At the HSE06 level, a Pb dopant on a Ti site in TiSi2 [P3212] (1 out of 9) shows a substitutional energy of 5.3 eV.
According to r2SCAN, Al substituting for Nb in NbS [P3m1] (1 in 18) has a substitutional energy of 1.7 eV.
According to PBEsol, substitutional Ta in Ni (1 out of 27) has a substitutional energy of -1.1 eV.
At the r2SCAN+SOC level, a Cd dopant on a Ca site in CaSc2Pt3 [P4/mmm] (1 out of 4) (remark: doubtful: it includes the strain energy of another functional's geometry) shows a substitutional energy of 1.0 eV.
At the SOGGA level, a Ru dopant on a Rh site in La6RhCo [R-3] (1 out of 4) shows a substitutional energy of 0.7 eV.
According to r2SCAN, a Sb dopant on a B site in chalcopyrite CuBS2 (1 out of 8) has a substitutional energy of 3.3 eV.
According to HSE06, Co substituting for Cu in BaCu2Ga5 [Immm] (1 in 8) has a substitutional energy of 0.4 eV.
At the SevenNet-l3i5 (machine-learned potential) level, a Cl dopant on a N site (next to 4 Nb, 1 Ti and 1 Zr) in Zr2TiNbN4 [P4mm] (1 out of 16) shows a substitutional energy of 2.4 eV.
At the r2SCAN+D3(BJ)-ATM level, a Ge dopant on a Pd site in kotulskite (PdTe) [P63/mmc] (1 out of 16) (remark: doubtful) shows a substitutional energy of 1.3 eV.
At the r2SCAN level, Cd substituting for Ca in SrCaSi4 [P-3m1] (1 in 4) (remark: doubtful) shows a substitutional energy of 2.5 eV.
According to BEEF-vdW, Pt substituting for V in VTe2 [P-3m1] (1 in 9) (remark: doubtful: it includes the strain energy of another functional's geometry) has a substitutional energy of -0.3 eV.
According to SevenNet-l3i5 (machine-learned potential), an Y dopant on a Sc site in ScTaN2 [P63/mmc] (1 out of 8) has a substitutional energy of 1.2 eV.
According to PBEsol, a Ga dopant on a Mg site in Mg2ZrO4 [I41/amd] (1 out of 8) has a substitutional energy of 4.2 eV.
At the r2SCAN level, Rh substituting for Co in a sheet of CoAlCl6 (1 in 4) shows a substitutional energy of -0.1 eV.
At the PET-OMat-S (machine-learned potential) level, a Pb dopant on a Cu site (site 1 of 2) in Cu4Ga3AlO8 [P2/m] (1 out of 8) shows a substitutional energy of 1.3 eV.
At the PBEsol level, Sb substituting for Sn (site 2 of 5) in Sn5Ge8Si [Cm] (1 in 15) shows a substitutional energy of 0.5 eV.
According to PET-OMAD-S (machine-learned potential), an As dopant on a Ge site (site 3 of 10) in Sn2Ge5 [Cm] (1 out of 30) has a substitutional energy of 0.0 eV.
At the PBEsol level, As substituting for P in HfP2S6 [Fdd2] (1 in 8) shows a substitutional energy of 1.1 eV.
According to MS0, a Ni dopant on an In site in CuAl2-type AgIn2 (1 out of 16) (remark: doubtful: it includes the strain energy of another functional's geometry) has a substitutional energy of 0.8 eV.
According to r2SCAN+rVV10, a Cd dopant on an In site (site 1 of 4) in In4Ga3As3Sb4 [P1] (1 out of 8) (remark: doubtful) has a substitutional energy of 0.6 eV.
At the HSE06 level, a Sn dopant on a Sb site in Zr5Al2Sb [Fmmm] (1 out of 4) (remark: doubtful: it includes the strain energy of another functional's geometry) shows a substitutional energy of 0.8 eV.
At the LDA level, a Pb dopant on a Tl site in SrTl2O2 [R-3m] (1 out of 14) (remark: doubtful: it includes the strain energy of another functional's geometry) shows a substitutional energy of 0.4 eV.
According to HSE06, a Pb dopant on a Cr site in MgCr3VS8 [R3m] (1 out of 6) (remark: doubtful: it includes the strain energy of another functional's geometry) has a substitutional energy of 2.4 eV.
At the LDA level, a Zn dopant on a Si site in Mn5Si3-type Zr5Si3 (1 out of 12) (remark: doubtful: it includes the strain energy of another functional's geometry) shows a substitutional energy of 1.9 eV.
According to PET-MAD-S 1.6 (machine-learned potential), a Zr dopant on a Ti site (next to 1 Ru) in Ti4TaRu [C2/m] (1 out of 24) has a substitutional energy of 0.5 eV.
According to r2SCAN+D3(BJ), a Ti dopant on a Sc site in Mg9LaSc2 [C2/m] (1 out of 6) (remark: doubtful: it includes the strain energy of another functional's geometry) has a substitutional energy of 0.8 eV.
According to r2SCAN+rVV10, a Ru dopant on a Bi site in tetradymite-type Bi2Se2Te (1 out of 14) has a substitutional energy of 1.4 eV.
At the BEEF-vdW level, an Au dopant on a Pt site (site 1 of 2) in D022 VPt3 (1 out of 24) (remark: doubtful: it includes the strain energy of another functional's geometry) shows a substitutional energy of 0.6 eV.
At the r2SCAN+rVV10 level, a Cr dopant on a vanadium site (next to 1 Rh and 13 V) in V7Rh [I4/mmm] (1 out of 28) shows a substitutional energy of 0.2 eV.
At the r2SCAN-L level, Ir substituting for Co (8-fold site) in Co3Cu2Al8 [Cmmm] (1 in 6) (remark: doubtful: it includes the strain energy of another functional's geometry) shows a substitutional energy of -1.1 eV.
At the PBEsol level, a Se dopant on an In site in wurtzite InAs (1 out of 18) (remark: doubtful) shows a substitutional energy of 2.2 eV.
At the LDA level, Sn substituting for Ti (next to 4 C and 2 N) in HfTi3C2N2 [P4/mmm] (1 in 12) (remark: doubtful: it includes the strain energy of another functional's geometry) shows a substitutional energy of 6.4 eV.